First-principles data

monoclinic KAgBiCl$_6$ (C2); hybrid DFT (HSE06); calculated bandgap 0.00 eV
GeSi5C6 (Pmm2), on the lattice of SnSi5C6; hybrid DFT (HSE06); calculated bandgap 2.22 eV